{"formula": "Mg2MnAl2V3O2(PO4)4(OH)F", "sg": "Pm", "xc": "r2SCAN+U", "remark": "the magnetic order is undecided", "maximum local moment m_max [μ_B]": 3.89, "magnetisation μ0M [T]": 0.00, "energy of the lowest non-ferromagnetic order relative to the ferromagnetic state [meV per magnetic atom]": -93.9}